Simulation summary

LC-ωPBE-D3(BJ)/SMD//B3LYP-D4 predicts that the aqueous cleavage of the Sn-O bond of Sn(OH)3-OIn(OH)2(H2O) (a cluster model of an oxide of In, Ga, Zn or Sn, such as IGZO or ITO) by water (hydrolytic cleavage in neat water with 3 additional explicit waters) (remark: this method missed its lab check; includes the metal's uptake of water; the metal may hold too few waters; forms with a further bridge, which can be much lower, were left out) has a Gibbs free energy of the reactant complex relative to the separated reactants at 25 °C of -91.6 kJ/mol, a free energy barrier to Sn–O bond breaking measured from the isolated reactants at 25 °C of -41.4 kJ/mol and a Gibbs free energy change from the separated reactants to the product complex at 25 °C of -44.8 kJ/mol.
r²SCAN gives an O atom (bonded to 3 In; to 4 In without the defect; 3.91 Å from the defect) at an O vacancy (charge +2; the missing O was bonded to 4 In; nearest metals In at 2.2 Å, In at 2.4 Å, In at 2.4 Å, In at 2.7 Å and In at 4.0 Å) in amorphous-phase In₂O₃ (remark: not checked against measurements; a learned potential made the glass; without the cell's charged background, about 0.2 eV higher per unit of positive charge; with the core hole its sign may differ) an initial-state ΔBE(O 1s) vs. the O mean in the defect-free film of -0.03 eV and a change in the atom's initial-state O 1s binding energy on introducing the defect of -0.40 eV.
r2SCAN+rVV10 gives the reaction Al-N + H2O → Al-OH + H-N of one molecule with one Al-N bond in vitreous Al₃O₃N (reaction at Al having 2 Al–O and 2 Al–N bonds, cleaving a representative 1.82 Å bond to N that is 4-fold coordinated by Al at 106°, 115° and 127° to the cleaved bond) (remark: barely checked against measurements; a learned potential made the glass; other bonds change too; probably about 0.2 eV too low, to judge by coupled cluster on molecules; the search is unsure in glasses with a metal; includes the molecule's move from another atom, where it may react more easily; the attacked bond doesn't fully break) a transition-state energy above the molecule's lowest state beside the bond of 1.50 eV.
r2SCAN-D4//PBE0-D3(BJ) gives the gas-phase reaction BiH2(SiMe3) → BiH + SiHMe3 (remark: not checked against measurements; spin-orbit coupling is treated only roughly) a ΔH(298 K) of reaction of 38.3 kJ/mol.
r2SCAN+rVV10 predicts that the etch step (*O)2SiF2 + HF(g) → (*O)SiF3 + *OH (HF breaking the Si-O back bond; once the site has reacted with 1 HF) on α-cristobalite SiO2(101) with 4.9 single silanols per nm² (1.63 nm² cell) (remark: this method missed its lab check on barriers; a higher saddle may lie on the way) has an Ea from the adsorbed state of 1.37 eV, an apparent activation barrier relative to the separated reactants of 0.70 eV and a reverse reaction barrier of 1.03 eV.
PBEsol on r2SCAN geometries predicts that iron on an iridium site at a coherent twin boundary (CTB) on (111) in cubic Ir (Fm3̄m, cubic) (remark: not checked against measurements) has a segregation energy at the site closest to the fault plane (negative = bound) of -0.135 eV.
r²SCAN predicts that a Ga atom (bonded to 6 O; 3.50 Å from the defect) at an O vacancy (charge +2; the missing O was bonded to 1 In and 2 Ga; nearest metals Ga at 1.8 Å, Ga at 2.2 Å, In at 2.7 Å, Ga at 3.5 Å and Ga at 3.5 Å) in amorphous In-Ga-O with In:Ga = 1:2 (remark: not checked against measurements; a learned potential made the glass; includes a lasting rearrangement of the glass; without the cell's charged background, about 0.2 eV higher per unit of positive charge; with the core hole its sign may differ) has an initial-state ΔBE(Ga 1s) vs. the Ga mean in the defect-free film of -0.08 eV and a change in the atom's initial-state Ga 1s binding energy on introducing the defect of -0.20 eV.
HSE06 on r2SCAN+rVV10 geometries gives α-PbO2-type TiO2 with 2 Er for Ti and 1 O vacancy in 12 formula units (lowest arrangement found, stress-free) (remark: the same calculation in r2SCAN+rVV10 missed its lab check; the rutile cell can't hold a distortion that may lower it; the α-PbO2-type cell is partly reconstructed; these methods wrongly put other TiO2 phases below rutile; the α-PbO2-type cell's phonons weren't tested) a relative phase energy E − E(rutile) of -50.6 meV per formula unit.
harmonic transition-state theory on RPBE//rev-vdW-DF2 predicts that the reaction MoCp2* → Mo(Cp)* + (Cp)* on Mo(111) has a log10(k1/s⁻¹), forward step, T = 200 °C of 7.6, a log10(k1/s⁻¹), forward step, T = 300 °C of 8.6, a log10(k1/s⁻¹), forward step, T = 400 °C of 9.2 and a log10 of the site-normalized backward rate constant in s⁻¹ at unit coverages, 300 °C of -2.6.
B3LYP-D4/C-PCM gives TS3 for Si–C cleavage by HF in the SiCN cluster model Si(NH₂)₃-CH₂SiH₃ in aqueous solution (3 further explicit waters, etchant at 1 mol/L, associative path; at this point: Si-C breaks and H transfer) a Si–C(leaving group) distance of 2.846 Å and an abs(ν_imag) of 288 cm^-1.
scalar-relativistic PBE0 gives an isolated pair of neutral Zn and Ir atoms (lowest electronic state found, relative to the separate atoms) (remark: not checked against measurements; lacks spin-orbit coupling, which matters here) an energy relative to the separated atoms at R = 1 Å of 167.9 eV, an energy relative to the separated atoms at R = 1.1 Å of 104.8 eV, an energy relative to the separated atoms at R = 1.2 Å of 66.08 eV, an energy relative to the separated atoms at R = 1.3 Å of 41.98 eV, an energy relative to the separated atoms at R = 1.4 Å of 26.58 eV and an energy relative to the separated atoms at R = 1.5 Å of 16.61 eV.
harmonic transition-state theory on RPBE//rev-vdW-DF2 gives the reaction CH3OH* → CH3O* + H* on Ni-terminated δ-Ni2Si(100) (axes b < a < c) a log10(k1/s⁻¹), forward step, T = 200 °C of 2.3, a log10(k1/s⁻¹), forward step, T = 300 °C of 4.1, a log10(k1/s⁻¹), forward step, T = 400 °C of 5.4, a log10 of the site-normalized backward rate constant in s⁻¹ at unit coverages, 300 °C of 2.9 and a log10 of the probability of reaction per surface impingement from the gas at 300 °C of -9.6.
DD-r2SCAN predicts that B(Al) in wurtzite AlN (M_tot = 1 μ_B at q = +1, M_tot = 0 μ_B at q = 0) (remark: from an extrapolated curve; such values missed their lab check) has a relaxation energy in charge state +1, from the equilibrium geometry of charge state 0 of 2.08 eV and a Huang–Rhys S of the final charge state +1 after a vertical transition at the geometry of charge state 0 of 39.
HSE06 gives V_O near the SiO₂/4H-SiC(112̄0) interface (2.0 Å from interface 1 in a-SiO₂, coordinated by 2 Si) (remark: one site in one model; this method missed its lab check; includes rebonding) a ΔQ (+2/0) of 13.3 amu^½ Å.
PBE0-D3(BJ)//ωB97X-D3(BJ) gives the gas-phase dissociative ionization e⁻ + Hf(NH2)2(NMe2)2 → Hf(NH2)2(NMe2) + NMe2⁺ + 2 e⁻ (remark: not checked against measurements; a ground state's spin is unsure; the ion is taken intact, though it has a lower isomer) a thermochemical threshold Eth(0 K) of 12.56 eV.
RPBE//rev-vdW-DF2 predicts that the reaction SiH2Cl2* → SiHCl2* + H* on Si-terminated ZrSi2(021) (axes c < a < b) (remark: not checked against measurements) has a reaction energy E_rxn, non-interacting separate adsorbates of -1.04 eV.